DFT results

[r2SCAN+D3(BJ)-ATM] NaLiTiF₆ [P312] (remark: doubtful): directionally averaged hole effective mass (harmonic mean) = 2.539 m₀
[DFT-r2SCAN] HfRuIrAl [F-43m]: formation energy from the elements = -1.08 eV atom⁻¹